HSE06+D3 gives a freestanding sheet of monoclinic Mo2SSeTe2 (space group Cm) (1 monolayer) a cleavage energy of 0.3 J/m2. r2SCAN+D3(BJ)+SOC gives a freestanding sheet of monoclinic CdClI (space group P21/m) (2-layer) a cleavage energy of 0.2 J/m2. HSE06+D3 gives a freestanding sheet of monoclinic AgGaP2S6 (space group C2) (2-layer) a cleavage energy of 0.2 J/m2. r2SCAN+D3(BJ) predicts that a sheet of Te2O3F2 (space group P-1) (1 layer) has a cleavage energy of 0.5 J/m2. r2SCAN+D3(BJ) gives a sheet of VSnS4 (space group Pmn21) (1 layer) a cleavage energy of 0.4 J/m2. r2SCAN+D3(BJ)-ATM predicts that a freestanding sheet of monoclinic SbSeCl (space group C2/m) (4-layer) has a cleavage energy of 0.2 J/m2. rVV10 predicts that a freestanding sheet of trigonal Ag2RhBr6 (space group P-31m) (2-layer) has a cleavage energy of 0.3 J/m2. r2SCAN+D3(BJ) gives a sheet of Hf4ZrS10 (space group C2/m) (2 layers) a cleavage energy of 0.4 J/m2.